| Compound | Case | Theory | Remark | Result |
|---|---|---|---|---|
| amorphous In-Ga-Zn oxide (In:Ga:Zn = 2:1:2) | O atom (bonded to 2 In, 1 Ga and 1 Zn; 3.32 Å from the defect) at interstitial H (charge +1; as a hydroxyl; nearest metals Zn at 2.4 Å, Zn at 2.4 Å, In at 2.5 Å, In at 2.6 Å and Ga at 2.7 Å) | HSE06 on r²SCAN geometries | such values missed their lab check; a learned potential made the glass | quadrupole coupling C_Q of ¹⁷O 4.01 MHz |
| amorphous In-Zn mixed oxide with a molar In-to-Zn ratio of 5:1 | O atom (bonded to 4 In at 2.10 to 2.33 Å), defect-free, quenched sample 6 | r2SCAN | such values missed their lab check; a learned potential made the glass | quadrupole coupling C_Q of ¹⁷O 3.32 MHz; field-gradient asymmetry η 0.26 |
| amorphous In-Ga oxide (In:Ga = 2:1) | O atom (bonded to 2 In and 1 Ga; 3.98 Å from the defect) at an O vacancy (charge +2; the missing O was bonded to 2 In and 1 Ga; nearest metals In at 2.0 Å, In at 2.1 Å, Ga at 2.4 Å, In at 2.9 Å and Ga at 3.4 Å) | r2SCAN | such values missed their lab check; a learned potential made the glass; includes a lasting rearrangement of the glass | quadrupole coupling C_Q of ¹⁷O 6.08 MHz; field-gradient asymmetry η 0.32 |
| amorphous InGaZnO_x (In/Ga/Zn molar ratio 10/1/1) | O atom (bonded to 2 In, 1 Ga and 1 Zn; 3.16 Å from the defect) at an O vacancy (charge 0; the missing O was bonded to 2 In and 1 Ga; nearest metals In at 1.7 Å, Ga at 1.8 Å, In at 2.6 Å, Zn at 3.7 Å and Ga at 3.8 Å) | LAK on r²SCAN geometries | such values missed their lab check; a learned potential made the glass | quadrupole coupling C_Q of ¹⁷O -2.76 MHz |
| amorphous In-Ga oxide (In:Ga = 1:1) | O atom (bonded to 3 In at 2.00 to 2.05 Å), defect-free, quenched sample 6 | r2SCAN | such values missed their lab check; a learned potential made the glass | quadrupole coupling C_Q of ¹⁷O 5.97 MHz; field-gradient asymmetry η 0.20 |
| amorphous InGaZnO_x (In/Ga/Zn molar ratio 1/4/1) | O atom (neighbours Ga at 1.83 Å (which has 5 O), Zn at 1.83 Å (4 O), Ga at 1.92 Å (3 O); 2.42 Å from the defect) at an O vacancy holding one H (charge -1; as H on metal; the missing O was bonded to 2 Ga and 1 Zn; nearest metals Ga at 1.5 Å, Ga at 1.5 Å, Zn at 2.1 Å, Zn at 3.5 Å and Zn at 3.6 Å) | HSE06 on r²SCAN geometries | such values missed their lab check; a learned potential made the glass; metals trap two of the electrons, and in HSE06 such forms are almost never as stable as charge +1 | quadrupole coupling C_Q of ¹⁷O 3.96 MHz; field-gradient asymmetry η 0.33 |
| amorphous In-Ga-Zn oxide (In:Ga:Zn = 1:1:2) | O atom (bonded to 2 In, 1 Ga and 1 Zn; to 2 In and 1 Ga without the defect; 3.66 Å from the defect) at an O vacancy holding one H (charge -1; as H on metal; the missing O was bonded to 1 In and 3 Zn; nearest metals Zn at 1.7 Å, In at 1.8 Å, Zn at 2.2 Å, Zn at 2.5 Å and Zn at 3.5 Å) | LAK on r²SCAN geometries | such values missed their lab check; a learned potential made the glass; it may ionize in a larger cell; metals trap two of the electrons, and in HSE06 such forms are almost never as stable as charge +1 | quadrupole coupling C_Q of ¹⁷O 4.37 MHz |
| amorphous In-Ga mixed oxide with a molar In-to-Ga ratio of 3:1 | O atom (bonded to 4 In; 2.86 Å from the defect) at an O vacancy (charge +2; the missing O was bonded to 4 In; nearest metals In at 2.2 Å, In at 2.4 Å, In at 2.7 Å, In at 2.7 Å and In at 3.3 Å) | HSE06 on r²SCAN geometries | such values missed their lab check; a learned potential made the glass; includes a lasting rearrangement of the glass | quadrupole coupling C_Q of ¹⁷O 1.68 MHz |
| amorphous Ga-Zn mixed oxide with a molar Ga-to-Zn ratio of 1:5 | O atom (bonded to 3 Zn at 1.90 to 1.94 Å), defect-free, quenched sample 7 | r2SCAN | such values missed their lab check; a learned potential made the glass | quadrupole coupling C_Q of ¹⁷O 2.18 MHz; field-gradient asymmetry η 0.83 |
| amorphous In-Ga mixed oxide with a molar In-to-Ga ratio of 1:2 | O atom (bonded to 1 In and 2 Ga; 3.44 Å from the defect) at an O vacancy (charge 0; the missing O was bonded to 2 In and 1 Ga; nearest metals In at 1.6 Å, Ga at 1.8 Å, In at 2.7 Å, Ga at 3.0 Å and Ga at 3.3 Å) | LAK on r²SCAN geometries | such values missed their lab check; a learned potential made the glass | quadrupole coupling C_Q of ¹⁷O 5.10 MHz |
| amorphous In-Zn mixed oxide with a molar In-to-Zn ratio of 2:1 | O atom (bonded to 4 In; 3.36 Å from the defect) at an O vacancy (charge 0; the missing O was bonded to 3 In; nearest metals In at 1.7 Å, In at 2.3 Å, In at 2.5 Å, In at 3.0 Å and In at 3.2 Å) | r2SCAN | such values missed their lab check; a learned potential made the glass; the structure isn't a minimum in HSE06 | quadrupole coupling C_Q of ¹⁷O 2.69 MHz; field-gradient asymmetry η 0.47 |
| amorphous InGaZnO_x (In/Ga/Zn molar ratio 4/2/3) | O atom (bonded to 3 In and 1 Zn; 3.63 Å from the defect) at an O vacancy with one H 2.2 Å away (charge -1; as H on metal; the missing O was bonded to 2 In and 2 Ga; the metals nearest to the vacant site are In at 1.5 Å, Zn at 1.7 Å, In at 2.3 Å, Ga at 2.8 Å and Ga at 3.7 Å) | r2SCAN | such values missed their lab check; a learned potential made the glass; metals trap two of the electrons, and in HSE06 such forms are almost never as stable as charge +1 | quadrupole coupling C_Q of ¹⁷O 2.37 MHz; field-gradient asymmetry η 0.31 |
| amorphous Ga-Zn oxide (Ga:Zn = 1:2) | O atom (bonded to 1 Ga and 3 Zn; 3.47 Å from the defect) at an O vacancy holding two H (charge +2; as one H on metal and a hydroxyl; the missing O was bonded to 2 Ga and 1 Zn; nearest metals Ga at 1.9 Å, Ga at 1.9 Å, Ga at 2.9 Å, Zn at 3.0 Å and Zn at 3.3 Å) | HSE06 on r²SCAN geometries | such values missed their lab check; a learned potential made the glass; the sign means little, as η is near 1 | quadrupole coupling C_Q of ¹⁷O -2.07 MHz |
| amorphous In-Zn mixed oxide with a molar In-to-Zn ratio of 1:2 | O atom (bonded to 1 In and 3 Zn; 2.61 Å from the defect) at interstitial H (charge +1; as a hydroxyl; nearest metals Zn at 2.4 Å, Zn at 2.5 Å, In at 2.7 Å, In at 2.7 Å and Zn at 3.0 Å) | HSE06 on r²SCAN geometries | such values missed their lab check; a learned potential made the glass | quadrupole coupling C_Q of ¹⁷O 3.46 MHz |
| amorphous InGaZnO_x (In/Ga/Zn molar ratio 2/1/1) | O atom (neighbours Zn at 1.93 Å (which has 4 O), In at 2.09 Å (6 O), In at 2.13 Å (5 O); 2.51 Å from the defect) at an O vacancy with one H 2.6 Å away (charge -1; as H on metal; the missing O was bonded to 2 In and 2 Zn; the metals nearest to the vacant site are Zn at 1.6 Å, In at 1.9 Å, In at 2.1 Å, Zn at 2.5 Å and Zn at 3.5 Å) | LAK on r²SCAN geometries | such values missed their lab check; a learned potential made the glass; metals trap two of the electrons, and in HSE06 such forms are almost never as stable as charge +1 | quadrupole coupling C_Q of ¹⁷O 4.03 MHz; field-gradient asymmetry η 0.28 |
| amorphous Ga-Zn mixed oxide with a molar Ga-to-Zn ratio of 1:1 | O atom (bonded to 2 Ga; 3.99 Å from the defect) at an O vacancy holding one H (charge -1; as H on metal; the missing O was bonded to 2 Ga and 1 Zn; nearest metals Zn at 1.7 Å, Ga at 1.7 Å, Ga at 2.1 Å, Zn at 3.4 Å and Ga at 3.5 Å) | LAK on r²SCAN geometries | such values missed their lab check; a learned potential made the glass; metals trap two of the electrons | quadrupole coupling C_Q of ¹⁷O -5.54 MHz |
| amorphous InGaZnO_x (In/Ga/Zn molar ratio 1/3/6) | O atom (bonded to 1 In and 2 Zn; 3.44 Å from the defect) at interstitial H (charge -1; as a hydroxyl; nearest metals Ga at 2.3 Å, Zn at 2.3 Å, Zn at 2.6 Å, Zn at 2.7 Å and Zn at 2.8 Å) | HSE06 on r²SCAN geometries | such values missed their lab check; a learned potential made the glass; metals trap two of the electrons, and in HSE06 such forms are almost never as stable as charge +1 | quadrupole coupling C_Q of ¹⁷O 4.93 MHz |
| amorphous InGaZnO_x (In/Ga/Zn molar ratio 4/1/1) | O atom (bonded to 3 In; 2.99 Å from the defect) at interstitial H (charge -1; as H on metal; nearest metals Ga at 1.6 Å, In at 2.8 Å, In at 3.1 Å, In at 3.3 Å and Ga at 3.3 Å) | LAK on r²SCAN geometries | such values missed their lab check; a learned potential made the glass; usually not the lowest form at this charge | quadrupole coupling C_Q of ¹⁷O 5.76 MHz |
| amorphous In-Ga oxide (In:Ga = 1:5) | O atom (bonded to 3 Ga; 2.50 Å from the defect) at interstitial H (charge -1; as H on metal; nearest metals Ga at 1.5 Å, Ga at 2.3 Å, Ga at 2.9 Å, Ga at 3.3 Å and In at 3.4 Å) | r2SCAN | such values missed their lab check; a learned potential made the glass; usually not the lowest form at this charge | quadrupole coupling C_Q of ¹⁷O 5.87 MHz; field-gradient asymmetry η 0.74 |
| amorphous In-Zn mixed oxide with a molar In-to-Zn ratio of 1:3 | O atom (neighbours Zn at 1.99 Å (which has 3 O), Zn at 2.06 Å (4 O), In at 2.12 Å (5 O), In at 2.19 Å (6 O); 2.0 Å from the defect) at an O vacancy (charge 0; the missing O was bonded to 3 In and 1 Zn; nearest metals In at 1.8 Å, In at 2.0 Å, Zn at 2.5 Å, In at 2.7 Å and In at 3.5 Å) | r2SCAN | such values missed their lab check; a learned potential made the glass; it may ionize in a larger cell | quadrupole coupling C_Q of ¹⁷O -3.10 MHz; field-gradient asymmetry η 0.58 |
| amorphous Ga-Zn mixed oxide with a molar Ga-to-Zn ratio of 5:1 | O atom (bonded to 2 Ga and 1 Zn; 3.49 Å from the defect) at an O vacancy (charge 0; the missing O was bonded to 3 Ga; nearest metals Ga at 1.5 Å, Ga at 1.6 Å, Ga at 2.3 Å, Ga at 3.4 Å and Ga at 3.4 Å) | HSE06 on r²SCAN geometries | such values missed their lab check; a learned potential made the glass | quadrupole coupling C_Q of ¹⁷O 4.45 MHz |
| amorphous InGaZnO_x (In/Ga/Zn molar ratio 1/2/1) | O atom (bonded to 2 Ga and 1 Zn; 3.68 Å from the defect) at an O vacancy holding two H (charge +2; as one H on metal and a hydroxyl; the missing O was bonded to 2 Ga and 1 Zn; nearest metals Ga at 1.6 Å, Zn at 2.7 Å, Ga at 2.8 Å, Ga at 2.8 Å and Ga at 3.1 Å) | r2SCAN | such values missed their lab check; a learned potential made the glass | quadrupole coupling C_Q of ¹⁷O 5.03 MHz; field-gradient asymmetry η 0.65 |
| amorphous In-Zn mixed oxide with a molar In-to-Zn ratio of 1:5 | O atom (bonded to 4 Zn; 3.08 Å from the defect) at an O vacancy (charge 0; the missing O was bonded to 1 In and 3 Zn; nearest metals Zn at 1.7 Å, In at 1.8 Å, Zn at 2.1 Å, Zn at 2.2 Å and Zn at 3.2 Å) | LAK on r²SCAN geometries | such values missed their lab check; a learned potential made the glass; includes a lasting rearrangement of the glass | quadrupole coupling C_Q of ¹⁷O -2.24 MHz |
| low-density non-crystalline InGaZnO4 (mass density 5.24 g/cm³) | O atom (bonded to 2 In, 1 Ga and 1 Zn; 3.84 Å from the defect) at an O vacancy (charge +2; the missing O was bonded to 1 In, 1 Ga and 1 Zn; nearest metals Ga at 2.4 Å, In at 2.5 Å, Zn at 2.6 Å, Ga at 2.8 Å and Zn at 3.3 Å) | r2SCAN | such values missed their lab check; a learned potential made the glass | quadrupole coupling C_Q of ¹⁷O 3.16 MHz; field-gradient asymmetry η 0.16 |